| Compound | Symmetry | System | Theory | Remark | Workfunction [eV] |
|---|---|---|---|---|---|
| CaCoNi2Ga4 | R-3m | (11-20) surface, 4.0 Å film | HSE12s | - | 4.08 |
| cubic TaNbWRu(110) slab | F-43m, no. 216 | 9.0 Å thick film | r2SCAN meta-GGA | - | 4.62 |
| tetragonal Sc3GeN(100) slab | P4/mbm, no. 127 | 12.2 Å thick film | HSE06 hybrid DFT | - | 2.61 |
| orthorhombic TiCo6Al5(010) slab | Cmmm, no. 65 | 6.0 Å thick film | HSE06 hybrid DFT | - | 4.68 |
| SbTeCl | - | neutral Te-on-Cl antisite in a sheet, 36-atom cell | DFT (PBEsol) | doubtful | 5.15 |
| CaAg2Sn | Pmmn | (100) surface, 12.2 Å film | HISS | - | 3.79 |
| tetragonal Nb4NiAs(101) slab | P4/mcc, no. 124 | 7.8 Å thick film | r2SCAN meta-GGA | - | 4.07 |
| orthorhombic Ni5GeAs2(001) slab | Immm, no. 71 | 11.2 Å thick film | r2SCAN meta-GGA | - | 5.05 |
| V2Se3 | C2/m | sheet, 2 layers | rVV10 | - | 5.15 |
| tetragonal Mg4Ag5Bi(110) slab | P4/mmm, no. 123 | 4.8 Å thick film | r2SCAN+D4+SOC | - | 3.80 |
| CoCu3In6 | P3m1 | (11-20) surface, 8.9 Å film | r2SCAN+rVV10 | - | 4.41 |
| perovskite YVO3(001) slab | Pnma, no. 62 | 10.4 Å thick film | DFT (PBEsol) | - | 3.12 |
| Mg3Ir2PdIn3 | - | (10-10) slab, film thickness ~13 Å, plane indexed on the ordered lattice | HSE06 hybrid DFT | - | 4.13 |
| Ta3WSe8 | - | sheet | HSEsol | - | 5.59 |
| hexagonal La3PdSn3Ge2(10-10) slab | P-62m, no. 189 | 13.2 Å thick film | DFT (PBEsol) | - | 2.71 |
| hexagonal Sc3RhIn3Sn2(10-10) slab | P-62m, no. 189 | 6.3 Å thick film | rev-vdW-DF2 | - | 4.12 |